With RPBE//r²SCAN+rVV10, we obtain for the etch step (*Si)2(*SiF)SnF + F2(g) → (*Si)2SnF2 + *SiF2 (F2 breaking the Sn-Si dimer bond; Sn in place of the reacting Si atom) on Si(100)-(2×1), with one F on each dimer atom (1.18 nm² cell) (remark: not checked against measurements) an energy of reaction (infinitely separated reactants to product) of -6.46 eV.
Calculations on a Zn atom (bonded to 4 O at 1.89 to 2.08 Å) in amorphous Ga-Zn mixed oxide with a molar Ga-to-Zn ratio of 1:1 (defect-free, quenched sample 3) with HSE06 on r²SCAN geometries (remark: such values missed their lab check; a learned potential made the glass; the sign means little, as η is near 1) yield a ⁶⁷Zn quadrupolar coupling constant C_Q of 18.9 MHz.
Calculations on a polar Pca2_1 Hf0.5Zr0.5O2(001) slab between the (110) faces of two molybdenum electrodes shorted together (8 cation planes thick, ordered alloy, bcc Mo strained to fit the film, single domain, polarization counted from cubic fluorite, with Ge in place of all the outermost cations at its top interface, polarized away from the top interface, planes counted from the interface that the polarization points away from) with r²SCAN+rVV10 (remark: not checked against measurements; an interface reacted; the film became distorted at an interface) yield a N(EF) in cation plane 7 of 0.0069 per eV per cation and a N(EF) in cation plane 8 of 0.15 per eV per cation.
With HSE, we obtain for C on Al's site next to Si on Al's site in alpha-Al2O3 (R-3c) (charge -1, spin 1/2, about C1 symmetry, nucleus: Al with 6 O at 1.83 to 2.10 Å, 3.13 Å from the atom with the most spin) (remark: the isotropic part lacks core polarization) a ²⁷Al isotropic hyperfine coupling constant of 13.3 MHz and a ²⁷Al dipolar hyperfine coupling b (A∥ = a_iso + 2b) of 1.49 MHz.
Calculations on interstitial H complexed with vanadium substituting for Si in 4H-carborundum (P6_3mc, no. 186) (on the hexagonal site of Si, net spin 2 μB at charge 0 and 1 μB at charge -1, in a metastable form at charge 0) with DD-r²SCAN (remark: a lower electronic state was found; one vibration describes it poorly; such barriers missed their lab check, and real ones can be far lower) yield an electron capture barrier Eb (classical, CCD, initial charge state q = 0) of 0.03 eV and an Eb (Marcus), electron capture, q = 0 of 0.01 eV.
With a mean-field microkinetic model on rev-vdW-DF2 (worse than guessing on published processes), we obtain for three-step thermal ALD of TiAl on the aluminum-terminated (110) surface of γ-TiAl with Ti(CH3CH(CH3)O)4, Al(CH3)3 and H2 dosed in that order (doses: 10 Pa for 2 s then 100 Pa for 10 s then 100 Pa for 10 s, with 5 s purges) (remark: this model missed its lab check; the model has no sink for the precursor's carbon, so any that stays limits growth; saturation is unsure, as dense layers rebuild the surface; no growth of TiAl, with solid TiC favoured; that may be false, as this functional puts deposition too far uphill) a net Al gain per ALD cycle at a substrate temperature of 100 °C of -0.0079 atoms/nm² and a net Ti gain per ALD cycle at a substrate temperature of 100 °C of 0.00 atoms/nm².
With PBEsol + Kubo-Greenwood, we obtain for randomly placed Ti atoms on W sites in W (Im-3m) (6.0 per 100 lattice sites, atoms at rest, averaged over directions) (remark: the extrapolation to zero broadening is over 20% unsure; spin-orbit coupling, which is left out, would probably raise it) a residual electrical resistivity of 6.3 μΩ-cm and a ρ_res/c (c = defect concentration) of 1.1 μΩ cm per % of sites.
With r²SCAN-D4/SMD//B3LYP-D4, we obtain for the combined attack of HF and H3O⁺ on an YF2(H2O)-OY(OH)2(H2O) cluster representing Y2O3 with Y–O bond rupture in aqueous medium (3 further explicit waters, etchant at 1 mol/L, its parts already together, a path on which the metal first binds the new group) (remark: this method missed its lab check; includes the metal's uptake of water; the metal may hold too few waters; forms with a further bridge, which can be much lower, were left out) a complexation free energy at 25 °C (reactant complex minus separated reactants) of -187.1 kJ mol⁻¹, a first transition-state free energy referenced to the reactants at infinite separation (yttrium–fluorine bond formation, 25 °C) of -166.5 kJ mol⁻¹ and a Gibbs free energy change from the separated reactants to the product complex at 25 °C of -189.2 kJ mol⁻¹.
With RPBE on r²SCAN geometries, we obtain for a struck Hf lattice atom in hafnium dioxide (HfO2) (monoclinic baddeleyite structure, axes a < b < c, β = 99°, bonded to 7 O, 192-atom cell at 0 K, kicked about 3° off the line of one of its bonds, away from that neighbour, 16° from pointing at a bonded neighbour, 68° from the c axis, on a line that passes 0.6 Å from the O atom 2.1 Å ahead, one trajectory after a recoil of 61.6 eV) (remark: not checked against measurements) an excess potential energy ΔE_pot over the pristine lattice at the trajectory's highest-energy snapshot of 42.29 eV.
Calculations on the etch step (*O)SiF3 + HF(g) + NH3(g) → *OH + NH3(g) + SiF4(g) (HF breaking the last Si-O back bond, with NH3 as the proton's relay; once the site has reacted with 1 HF) on amorphous SiO2 with 4.1 OH per nm² (at a site where one Si atom starts bonded to F at 1.56, F at 1.57, F at 1.57, O at 1.59 Å, 1.45 nm² cell) with ωB97M-V//r²SCAN+rVV10 with a CCSD(T) cluster correction (remark: not checked against measurements; one patch of a glass that a learned potential made; one site of one small amorphous model; the surface is metastable, as it has a lower form) yield a ΔEr from isolated reactants to desorbed products of 0.05 eV.
With r²SCAN, we obtain for AlAs (F-43m) (under a constant hydrostatic pressure of 4 GPa, in tension along [100], other stresses relaxed, stress and strain counted from the hydrostatic state) (remark: not checked against measurements; in r2SCAN an instability sets in before the peak) an ideal tensile strength (ITS, first local maximum in true stress) of 29.6 GPa and an engineering strain at the peak of the tensile stress–strain curve of 32.5 %.
Calculations on an O atom (bonded to 4 Zn; 2.85 Å from the defect) at an O vacancy holding one H (charge +1; as H on metal; the missing O was bonded to 5 Zn; nearest metals Zn at 2.1 Å, Zn at 2.1 Å, Zn at 2.4 Å, Zn at 2.4 Å and Zn at 2.8 Å) in amorphous Ga-Zn mixed oxide with a molar Ga-to-Zn ratio of 1:5 with LAK on r²SCAN geometries (remark: such values missed their lab check; a learned potential made the glass; the sign means little, as η is near 1) yield an electric quadrupole coupling constant C_Q of the O-17 nucleus of -2.66 MHz.
Calculations on Ru substituting for Al (RuAl) in Al2AsSb (P-4m2, no. 115) (an ordered alloy, in the growth that favours it most, with chemical potentials relative to the elements of -1.3 eV for Ru and -0.48 eV for Al) with r²SCAN+rVV10 with HSE06 band edges (remark: not checked against measurements) yield a ΔEf(q = +1) with the Fermi energy at the VBM of 2.76 eV, a ΔEf(q = 0) with the Fermi energy at the VBM of 3.31 eV, a ΔEf(q = -1) with the Fermi energy at the VBM of 4.47 eV, a ΔEf(q = -2) with the Fermi energy at the VBM of 6.38 eV and a formation energy with the Fermi level at midgap of 3.31 eV.
Calculations on Fe substituting for Zn (FeZn) in MgSe8Zn7 (F-43m, no. 216) (an ordered alloy, on the 24g site with 4 Se neighbours at a mean 2.46 Å) with DD-RSH-CAM (remark: this method missed its lab check on levels) yield a ZPL (e⁻ capture at q = +1) of 2.55 eV, a structural relaxation energy after a defect of charge +1 captures an electron of 0.31 eV, a mean phonon energy ħω for electron capture at q = +1 of 28 meV, a Huang–Rhys factor (lower bound) for electron capture in the +1 charge state of 11.2, a configuration-coordinate crossing-point barrier for electron capture by the +1 charge state of 3.97 eV and a luminescence band maximum for radiative capture of an electron by the defect with charge +1 of 2.24 eV.
Calculations on Ir(MeCp)(chd) adsorbed on Ir(100) (chd: 1,3-cyclohexadiene) with rev-vdW-DF2 (remark: this method missed its lab check on binding energies; an adsorbate's ring lies on the surface, and has nearly left its metal) yield a Gibbs free energy change on adsorption (harmonic) at 200 °C and 10 Pa of -3.08 eV, a Gibbs free energy change on adsorption (harmonic) at 300 °C and 10 Pa of -2.76 eV and a Gibbs free energy change on adsorption (harmonic) at 400 °C and 10 Pa of -2.44 eV.
Calculations on an ordered monolayer of the thiol C8H18S (R-SH → RS* + H*, R = octyl, H* on a surface anion) on adsorbate-free hexagonal-phase La2O3(0001) with optB88-vdW on rev-vdW-DF2 geometries (remark: this kind of calculation missed its lab check; at one density or more, includes a rearrangement of the surface) yield a grafting density giving the lowest per-molecule energy (of 2.99, 3.74 and 4.99) of 3.74 molecules/nm².